Computed values

formula, space group, functional, bulk modulus B0 [GPa]
LiCuGaAlS₄, I4̄, r2SCAN meta-GGA, 67
Cd5Al4S11, C2, r2SCAN+rVV10, 49
Ca₆CrRuN₆, R3, r2SCAN meta-GGA, 96
ordered MgTe₀.₂₅Se₀.₇₅, R3m, r2SCAN+rVV10, 47